Ti2Si (I4/mcm) was studied in r²SCAN, where its shear modulus equals 109 GPa and its Young's modulus equals 264 GPa. a film of a-Y0.8Sm0.2O1.5 on GaN was studied in r²SCAN with hybrid band edges (remark: a learned potential made the glass; 4f levels left out), where its hole barrier equals 0.988 eV. the MnIr(110) [P4/mmm]/Nd2O2S(0001) [P-3m1] interface was studied in r²SCAN+rVV10 with HSE06 band edges (remark: this method failed a lab check: a barrier's change between two metals on one substrate; 4f levels left out), where its electron barrier equals 1.51 eV and its hole barrier equals 2.39 eV. Within r²SCAN+rVV10, Ag(111) [Fm-3m] on a Cu3TaS4(110) [P-43m] substrate (remark: this method failed a lab check: work of separation) is found to have a work of separation of 0.930 J/m².